First-principles data

non-crystalline silicon oxycarbide containing 9 atom % C but no H (simulation cell Si42C10O64), one HF molecule, lowest-energy interstitial site of one cell, centre 2.59 Å from the nearest pristine host atom, shortest contact with the host H···O 1.68 Å by r2SCAN on r2SCAN+rVV10 geometries (remark: not checked against measurements; the glass is a bond-switching model; for the intact gas, which may also react with the glass) → insertion energy (from the gas phase, negative when bound) -0.41 eV
amorphous In-Ga-Zn oxide (In:Ga:Zn = 2:3:1), In atom (bonded to 6 O; 3.26 Å from the defect) at interstitial H (charge -1; as a hydroxyl; nearest metals Ga at 2.5 Å, In at 2.5 Å, Ga at 2.6 Å, Ga at 3.0 Å and Ga at 3.0 Å) by LAK on r2SCAN geometries (remark: such values missed their lab check, which had only other elements; a learned potential made the glass; it may ionize in a larger cell; metals trap two of the electrons, and in HSE06 such forms are almost never as stable as charge +1) → nuclear quadrupole interaction constant C_Q(¹¹⁵In) 163 MHz
the Σ15 (5-12)[11-2] symmetric tilt grain boundary in CsCl-type NiAl by LAK + Landauer transport (remark: the same calculation in r2SCAN missed its lab check on pure metals' clean boundaries) → area-normalized resistance 0.572 fΩ m², average electron reflection coefficient 36.6 %, conductance per area from the Landauer formula 0.6406 ×10¹⁵ S/m²
amorphous InGaZnO4, In atom (with a share of the trapped electrons; neighbours O at 2.12, 2.15 and 2.19 Å; nearest metal Zn at 2.63 Å; 3.6 Å from the defect) at interstitial H (charge -1; as a hydroxyl; nearest metals Ga at 2.2 Å, Zn at 2.4 Å, Ga at 2.4 Å, In at 2.9 Å and Ga at 3.0 Å) by HSE06 on r2SCAN geometries (remark: such values missed their lab check, which had only other elements; a learned potential made the glass; metals trap two of the electrons, and in HSE06 such forms are almost never as stable as charge +1; includes a lasting rearrangement of the glass) → nuclear quadrupole interaction constant C_Q(¹¹⁵In) -259 MHz, EFG asymmetry parameter η 0.27
polar orthorhombic (Pca21) Hf0.5Zr0.5O2 with Ga on 6.25% of the cation sites and compensating vacancies on 1.56% of the O sites, (001) film at 0% biaxial strain, one quasi-random Hf15Zr15Ga2O63 cell, uniform polarization reversal with the polar and spacer layers swapping roles by HSE06 on r2SCAN+rVV10 geometries (remark: not checked against measurements) → activation barrier for ferroelectric switching 38.4 meV per formula unit
gas-phase dissociation GeCl3(dmae) → GeCl2(dmae) + Cl, dmae: 2-dimethylaminoethoxo by B2GP-PLYP-D3(BJ)//ωB97X-D3(BJ) (remark: not checked against measurements) → ΔE_diss(0 K) 3.56 eV
diamond cubic Si (space group Fd-3m), Y on Si's site, net spin 0 μB at charge +1 and 1 μB at charge 0 by HSE06 (remark: such values missed their lab check) → 0 K emission peak width (FWHM) for capture of a CBM electron by the +1 charge state 0.03 eV
CrB-type NbB by RPBE + Boltzmann transport (remark: the same calculation in r2SCAN missed its lab check) → electrical resistivity due to phonon scattering at 373 K, current along a 17.9 uOhm cm, electron-phonon resistivity at 373 K along [010] 12.5 uOhm cm, electron-phonon resistivity at 373 K along [001] 11.7 uOhm cm, orientationally averaged phonon-limited resistivity at 373 K 13.6 uOhm cm
bare Pnma-NiSi(010) (shortest cell edge along b), surface Si atom (bonded to 4 Ni and Si, and to Cl of the adsorbate; 0.1 Å above the adsorbate-free surface's top heavy atom) beside reacted MoOCl4 (split into Cl3MoO (on Ni and Si) and Cl (on Si)), coverage 0.89 × 10¹⁴ cm⁻² by r2SCAN+rVV10 (remark: the thin slab distorts; the surface is metastable, as it has a lower form; other products may be lower) → distance from Si to its nearest bonded Ni neighbour 2.26 Å, longest Si–Ni bond length 2.44 Å, r(Si-Si) 2.54 Å, length of the Si-Cl bond to the adsorbed species 2.08 Å
hydroxylated monoclinic ZrO2(-111) facet bearing 4.5 bridging OH groups per square nanometer, reaction Zr(NMe2)4 → Zr(NMe2)3* + NMe2* (Zr(NMe2)4 = tetrakis(dimethylamido)zirconium) at a full inhibitor layer of acetic acid (bound by AcOH + OH* → C2H3O2* + H2O; 4.5 per nm²), less one molecule per cell,, cell footprint 1.33 nm² by optB88-vdW//r2SCAN+rVV10 (remark: not checked against measurements; from a constrained structure, not a true saddle) → energy of the transition state with respect to the separated reactants -0.20 eV, activation barrier from the adsorbed state 1.09 eV, E_TS(inhibited) − E_TS(uninhibited), each at its best site 1.23 eV
SiH2OC(CH3)(CHC(CH3)(O)) on Co(0001) by rev-vdW-DF2 → nearest surface Co distance from adsorbate C 2.02 Å, nearest surface Co distance from adsorbate O 1.98 Å, nearest surface Co distance from adsorbate Si 2.21 Å, nearest surface Co distance from adsorbate H 1.55 Å, maximum C–C bond distance in the adsorbate 1.51 Å, largest C-O bond length inside the adsorbate 1.40 Å
the gas-phase reaction BMe2Et → BMe2 + Et by a collision-limit estimate on PBE0-D3(BJ) (remark: not checked against measurements) → upper limit of log10 k∞ (k∞ in s⁻¹) at 200 °C -24.3, upper limit of log10 k∞ (k∞ in s⁻¹) at 300 °C -16.6, upper limit of log10 k∞ (k∞ in s⁻¹) at 400 °C -11.1